Calculations on a (100)-oriented ordered Sr<sub>0.0625</sub>Ca<sub>0.9375</sub> surface in P4/mmm, no. 123 (SrCa<sub>7</sub>-terminated, with 8 Ca beneath and, on the other side, terminated by 8 Ca, with SrCa<sub>7</sub> beneath) with r²SCAN yield a mean E<sub>surf</sub> of 0.48 J/m2 and a half the trace of the mean surface stress tensor (tensile positive) of 0.3 N/m.
With r²SCAN, we obtain for the (10-11) surface of D024 ZrPt3 in P63/mmc (ending in half a plane of Pt over ZrPt3 and, on the other side, ending in half a plane of Pt over ZrPt) a mean E<sub>surf</sub> of 2.24 J/m2 and a half the trace of the mean surface stress tensor (tensile positive) of 2.7 N/m.
With r²SCAN, we obtain for the (110) surface of Ti3InN in Pm-3m (ending in TiInN over 2 Ti and, on the other side, ending in 2 Ti over TiInN) a mean E<sub>surf</sub> of 2.04 J/m2 and a half the trace of the mean surface stress tensor (tensile positive) of 1.2 N/m.
Calculations on a (101)-oriented BaNbRhAs<sub>2</sub> surface in I-4m2, no. 119 (Nb-terminated, with As beneath and, on the other side, Ba-terminated, with Rh beneath) with r²SCAN yield a mean E<sub>surf</sub> of 1.24 J/m2 and a half the trace of the mean surface stress tensor (tensile positive) of 0.3 N/m.
With r²SCAN, we obtain for a (110)-oriented Cu<sub>2</sub>ZnSiTeSe<sub>3</sub> surface in Cm, no. 8 (terminated by half a layer of Zn, with Te beneath and, on the other side, terminated by half a layer of Zn, with Se beneath) a mean E<sub>surf</sub> of 0.41 J/m2 and a half the trace of the mean surface stress tensor (tensile positive) of 0.4 N/m.
Calculations on a (0001)-oriented Fe<sub>3</sub>Co<sub>4</sub>Ge<sub>2</sub> surface in P-3m1, no. 164 (Ge-terminated, with Co and Fe beneath and, on the other side, Co-terminated, with Fe and Fe beneath) with r²SCAN yield a mean E<sub>surf</sub> of 2.19 J/m2 and a half the trace of the mean surface stress tensor (tensile positive) of 2.4 N/m.
Calculations on a (01-15)-oriented ordered ScTe<sub>0.5</sub>Se<sub>0.5</sub> surface in R3m, no. 160 (Sc-terminated, with ScSe beneath and, on the other side, Te-terminated, with ScSe beneath) with r²SCAN yield a mean E<sub>surf</sub> of 0.61 J/m2 and a half the trace of the mean surface stress tensor (tensile positive) of 1.7 N/m.
Calculations on a (110)-oriented Fe<sub>5</sub>SiB<sub>2</sub> surface in I4/mcm, no. 140 (terminated by half a layer of B, with 2 Fe beneath and, on the other side, terminated by half a layer of B, with Fe<sub>4</sub>B<sub>2</sub> beneath) with r²SCAN yield a mean E<sub>surf</sub> of 2.54 J/m2 and a half the trace of the mean surface stress tensor (tensile positive) of 3.2 N/m.